{"compound": "monoclinic Cs₂TaBr₄F₂", "space_group": "C2/m", "method": "r²SCAN+rVV10", "E_f [eV/atom]": -2.18}